{"formula": "the gas-phase ion-pair formation e⁻ + CoCp(CO)2 → CoCp(CO)⁻ + CO⁺ + e⁻", "xc": "ωB97M-V//ωB97X-D3(BJ)", "remark": "not checked against measurements; the double hybrid and the other functionals disagree; spin-contaminated", "E_th (thermochemical, 0 K) [eV]": 14.49}
{"formula": "gaseous Nb(O)H", "case": "name: hydridooxoniobium", "xc": "binary-encounter-Bethe (BEB) theory on Hartree-Fock orbitals with an ωB97M-V threshold", "remark": "not checked against measurements; Hartree-Fock's electronic state may differ from DFT's", "σ_ion (total, electron impact, 8 eV) [Å²]": 0.0533, "σ_ion (total, electron impact, 10 eV) [Å²]": 0.349, "σ_ion (total, electron impact, 12 eV) [Å²]": 0.796, "σ_ion (total, electron impact, 15 eV) [Å²]": 1.82, "σ_ion (total, electron impact, 20 eV) [Å²]": 3.48, "σ_ion (total, electron impact, 30 eV) [Å²]": 5.37}
{"formula": "F_i defect in amorphous In-Ga-Zn oxide, cation ratio In:Ga:Zn = 1:3:6", "case": "site where it relaxes to a fluoride ion in the -1 charge state, d(F–Ga) = 1.95 Å, d(F–Zn) = 2.21, 2.33 Å, E_F = E_C, μ_F = ½E(F2)", "xc": "DD-PBE0", "remark": "a learned potential made the glass; not checked against measurements; one site in one model", "E_form, charge state -1 [eV]": -3.99}
{"formula": "B2 LuMg", "sg": "Pm-3m", "case": "structure optimized with r2SCAN", "xc": "PBEsol + Boltzmann transport with a constant mean free path", "remark": "the same calculation in r2SCAN missed its lab check; the mean Hall coefficient's sign depends on the scattering that is assumed", "ordinary low-field Hall coefficient R_H at 295 K (negative for electrons) [×10⁻¹⁰ m³/C]": 0.908}
{"formula": "clean W(110)", "case": "reaction Hf(NEtMe)4 → C12H31HfN4* + H* (by C-H scission; Hf(NEtMe)4 = tetrakis(ethylmethylamido)hafnium) at a full inhibitor layer of butanal (bound by butanal → C4H7O* + ½ H2; 4.0 per nm²), A = 1.48 nm² per cell", "xc": "r2SCAN+rVV10", "remark": "an unconfirmed saddle", "TS bond length of the reacting C–H pair [Å]": 1.60, "TS bond length of the reacting H–W pair [Å]": 1.79, "TS bond length of the reacting C–W pair [Å]": 2.40}
{"formula": "the gas-phase dissociative electron attachment e⁻ + LaCl2(NEtMe) → LaCl(NEtMe)⁻ + Cl", "xc": "B2GP-PLYP-D3(BJ)//ωB97X-D3(BJ)", "remark": "not checked against measurements", "E_th (thermochemical, 0 K) [eV]": 4.53}
{"formula": "gas-phase reaction Ge(OMe)2 → Ge(OMe) + OMe", "xc": "a collision-limit estimate on r2SCAN-D4//PBE0-D3(BJ)", "remark": "not checked against measurements", "log10 of the upper-bound first-order rate constant (s⁻¹) in the high-pressure limit at 200 °C": -22.0, "log10 of the upper-bound first-order rate constant (s⁻¹) in the high-pressure limit at 300 °C": -15.0, "log10 of the upper-bound first-order rate constant (s⁻¹) in the high-pressure limit at 400 °C": -10.0}
{"formula": "amorphous HfO2 on monolayer WSe2", "case": "added F atom (bonded to 1 Hf at 1.91 Å; 1.3 Å into the amorphous HfO2 from the interface) at an O dangling bond (backed by one Hf) with F in place of the O (charge 0; 1.3 Å into the amorphous HfO2 from the interface) in a stack", "xc": "r2SCAN ΔSCF on HSE06+D3(BJ) geometries", "remark": "atoms' shifts narrowly missed their lab check; one small model of the interface", "core-level F 1s binding energy (from the valence band maximum of monolayer WSe2, calibrated to one measured line) [eV]": 683.46}
{"formula": "EtOH adsorbed on bare GaN(10-10)", "case": "coverage 1.01 per nm², reacted: split into C2H5O (on Ga) and H (on N), 1 O-H bond opened", "xc": "HSE06-D3//r2SCAN+rVV10", "remark": "not checked against measurements; other products may be lower", "reactive chemisorption energy, gas-phase reference (negative = exothermic) [eV]": -2.56}
{"formula": "fluorine atom adsorbed on the clean (110) facet of InAs", "case": "adsorbate surface density 0.64 × 10¹⁸ m⁻²", "xc": "r2SCAN+rVV10", "remark": "this method missed its lab check; a self-trapped state could be lower; the gap nearly closes, so it's sensitive to the cell and method", "adsorption energy, negative when adsorption is favourable [eV]": -3.54, "E_ads (vs. ½ F2) [eV]": -2.67}
{"formula": "ZnInGaO4 (zinc indium gallium oxide)", "sg": "R3m", "case": "O vacancy, ordered cell, site: O, coordination: 3 Ga + 1 Zn, defect charge: 0, directional avg.", "xc": "PBEsol (partly with r2SCAN force constants) + T-matrix and Boltzmann transport", "remark": "the same calculation in r2SCAN missed its lab check; the real, disordered material conducts heat much less well; a lower structure may have been missed; this charge state may not be the stable one", "concentration of defects at which the phonon thermal conductivity at room temperature falls by 10% [per cm³]": 5.7e+19}
{"formula": "otherwise H-terminated 4H-SiC(0001) with bilayer steps", "case": "reaction BH2* → BH* + H* (decomposition of an adsorbed fragment; the group's H moves to a surface C atom that is two bonds from its site) at two neighbouring atoms of a step's edge (C-BH2 and bare C), A = 2.62 nm² per surface cell", "xc": "rev-vdW-DF2//r2SCAN+rVV10", "remark": "r2SCAN+rVV10 missed its lab check on barriers; other bonds change too", "reverse barrier [eV]": 1.42}
{"formula": "a-InGaZnO (In:Ga:Zn = 2:3:1)", "case": "O atom (neighbours Ga at 1.88 Å (which has 4 O), Zn at 1.94 Å (4 O), In at 2.33 Å (5 O); 1.53 Å from the defect) at an O vacancy (charge +2; the missing O was bonded to 2 In, 1 Ga and 1 Zn; nearest metals Ga at 1.7 Å, Zn at 2.1 Å, In at 2.4 Å, In at 2.5 Å and In at 3.5 Å)", "xc": "LAK on r2SCAN geometries", "remark": "such values missed their lab check; a learned potential made the glass; includes a lasting rearrangement of the glass", "¹⁷O C_Q [MHz]": 3.75, "η (EFG)": 0.78}
{"formula": "Re adatom on free-standing 1H-WS2 monolayer with a W monovacancy", "xc": "r2SCAN+rVV10", "remark": "not checked against measurements; the atom falls into the opening, which then holds it; leaving the opening costs more", "through-plane migration barrier across the sheet from the landing site [eV]": 0.00}
{"formula": "the gas-phase dissociation Co(CO)(NO)(PF3) → Co(NO)(PF3) + CO", "xc": "r2SCAN-D4//ωB97X-D3(BJ)", "remark": "not checked against measurements", "D_0 [eV]": 2.05}
{"formula": "Pb atom occupying an Pd site in amorphous Pd78Cu6Si16", "case": "unweighted average over sites", "xc": "r2SCAN meta-GGA", "remark": "not checked against measurements; a learned potential made the glass", "substitution energy relative to bulk Pb and bulk Pd [eV]": 0.51}
{"formula": "Si_3≡Si• near SiO2 on Si0.75Ge0.25(001) strained to the Si lattice", "case": "0.8 Å into the Si0.75Ge0.25 from interface 2, total charge 0, reaction: Si-H + H2O → Si-OH + H2", "xc": "r2SCAN+rVV10 + transition-state theory with a kT/h prefactor", "remark": "one path at one site in one model; not checked against measurements", "order of magnitude, log10(k/s⁻¹), of the forward rate with zero-point vibrational energy correction at 125 °C": -0.6, "order of magnitude, log10(k/s⁻¹), of the forward rate with zero-point vibrational energy correction at 400 °C": 5.2, "zero-point-corrected log10 of the reverse reaction rate in s⁻¹ at 125 °C": -4.5, "zero-point-corrected log10 of the reverse reaction rate in s⁻¹ at 400 °C": 2.8}
{"formula": "the reaction HN(CH3)2* → N(CH3)2* + H* on Si-terminated NiSi2(111)", "xc": "RPBE//rev-vdW-DF2", "remark": "not checked against measurements", "ΔE_rxn (species adsorbed separately) [eV]": -0.13}
{"formula": "Cu single atom on defective free-standing 1H-WS2 monolayer with a seven-atom vacancy (1 W + its 6 S neighbours)", "xc": "HSE06+rVV10 on r2SCAN+rVV10 geometries", "remark": "the same calculation in r2SCAN+rVV10 missed its lab check; the empty opening is metastable", "adsorption energy at the most stable site, relative to the isolated atom (positive = bound) [eV]": 4.73, "most favourable site energy, adatom on the perfect sheet taken as zero [eV]": -3.77}
{"formula": "5-layer stack of WS2 in AbA CaC AbA BaB AcA stacking", "case": "stacking listed bottom to top, anions in uppercase", "xc": "HSE06 on r2SCAN+rVV10 geometries", "remark": "not checked against measurements", "E_C(K) − E_vac,top [eV]": -3.901, "layer 1 character of the conduction-band minimum (bottom layer = 1) [%]": 0.00, "layer 2 character of the conduction-band minimum (bottom layer = 1) [%]": 100, "layer 3 character of the conduction-band minimum (bottom layer = 1) [%]": 0.00, "layer 4 character of the conduction-band minimum (bottom layer = 1) [%]": 0.00, "layer 5 character of the conduction-band minimum (bottom layer = 1) [%]": 0.00}
{"formula": "a-In-Zn-O (cation ratio In:Zn = 5:1)", "case": "In atom (bonded to 5 O at 2.07 to 2.28 Å), defect-free, melt-quenched sample 2", "xc": "r2SCAN meta-GGA", "remark": "such values missed their lab check, which had only other elements; a learned potential made the glass", "¹¹⁵In quadrupole coupling C_Q (eQV_zz/h) [MHz]": 88, "η (EFG)": 0.56}
{"formula": "Pd2B (palladium boride)", "sg": "Pnnm", "xc": "r2SCAN+SOC + Boltzmann transport", "remark": "the same calculation in r2SCAN missed its lab check", "phonon-limited electrical resistivity along a at 373 K [μΩ-cm]": 13.6, "phonon-limited electrical resistivity along b at 373 K [μΩ-cm]": 10.2, "electrical resistivity due to phonon scattering at 373 K, current along c [μΩ-cm]": 29.9, "average electrical resistivity over crystal directions at 373 K, phonon scattering only [μΩ-cm]": 14.6}
{"formula": "Mo(N(CH3)2)(NH) adsorbed on Mo/N-terminated β-Mo2N(001)", "xc": "rev-vdW-DF2", "remark": "this method missed its lab check", "formation energy w.r.t. Mo(s) + CH4(g) + NH3(g) + H2(g) [eV]": 0.73}
{"formula": "one magnesium atom incorporated on the tantalum sublattice of TaSi2 at 1.2 Å below the silicon-terminated (10-12) face", "case": "Mg moves off-site on relaxation", "xc": "r2SCAN+rVV10 on rescaled rev-vdW-DF2 geometries", "remark": "the same calculation in rev-vdW-DF2 missed its lab check on pure metals", "substitutional formation energy E_form (Mg supplied by solid magnesium, Ta removed to solid tantalum) [eV]": 1.06, "segregation energy E_seg with respect to the same type of site at a depth of 4.2 Å (negative if this site is favoured) [eV]": -1.99}
{"formula": "bulk Mo", "sg": "Im-3m", "case": "etch reaction Mo(s) + 2 HCOOH(g) → Mo(HCOO)2(g) + H2(g)", "xc": "r2SCAN+rVV10", "overall ΔE per removed atom [eV]": 2.13}
{"formula": "gaseous ZrF2(NMe2)⁺", "case": "singlet, cation of: (dimethylamido)difluorozirconium", "xc": "ωB97X-D3(BJ)", "vibrational zero-point energy [eV]": 2.361}
{"formula": "OH-terminated amorphous SiO2 (4.1 OH nm⁻²)", "case": "HfCl4 adsorbed on a full inhibitor layer of dichlorodimethylsilane (bound by SiMe2Cl2 + H* → SiC2H6Cl* + HCl; 2.8 per nm²), less one molecule per cell,, A = 1.45 nm² per cell", "xc": "transition-state theory on ωB97M-V//r2SCAN+rVV10", "remark": "not checked against measurements; one patch of a glass that a learned potential made; the slab has a lower form; with estimated vibrations", "Arrhenius desorption activation energy of the intact molecule at 250 °C [eV]": 1.01, "log10 of the first-order rate constant for molecular desorption in s⁻¹ at 150 °C": 5.6, "log10 of the first-order rate constant for molecular desorption in s⁻¹ at 250 °C": 7.9, "log10 of the first-order rate constant for molecular desorption in s⁻¹ at 350 °C": 9.5}
{"formula": "CH3NC/TiSi2(021) adsorption system (C49 phase, Si outermost layer, axes ordered a < c < b)", "xc": "rev-vdW-DF2", "remark": "this method missed its lab check", "formation energy referenced to gas-phase CH4, NH3 and H2 [eV]": 2.36}
{"formula": "the reaction SiHOH* → SiOH* + H* on Si-terminated Mo5Si3(110)", "xc": "r2SCAN+rVV10//rev-vdW-DF2", "remark": "the same calculation in rev-vdW-DF2 missed its lab check; the barrier may be too low, as DFT didn't follow the whole path", "reaction barrier measured from the adsorbed reactant [eV]": 0.39}
{"formula": "a-In-Zn-O (cation ratio In:Zn = 1:1)", "case": "O atom (bonded to 1 In and 3 Zn at 1.91 to 2.18 Å), defect-free, melt-quenched sample 3", "xc": "r2SCAN meta-GGA", "remark": "such values missed their lab check; a learned potential made the glass", "¹⁷O C_Q [MHz]": 1.92, "η (EFG)": 0.48}
{"formula": "wurtzite-type AlN containing O at 6.25% of anion sites and charge-balancing cation vacancies at 2.08% of cation sites", "case": "unstrained Al47N45O3 supercell", "xc": "HSE06 on r2SCAN+rVV10 geometries", "remark": "this method missed its lab check", "calculated electronic band gap (counting any defect levels) [eV]": 4.6}
{"formula": "an isolated pair of neutral P and In atoms", "case": "lowest electronic state found, relative to the separate atoms", "xc": "scalar-relativistic PBE0", "remark": "not checked against measurements", "V(r = 1.2 Å) [eV]": 46.97, "V(r = 1.3 Å) [eV]": 30.95, "V(r = 1.4 Å) [eV]": 20.22, "V(r = 1.5 Å) [eV]": 12.90, "V(r = 1.6 Å) [eV]": 7.881, "V(r = 1.8 Å) [eV]": 2.232}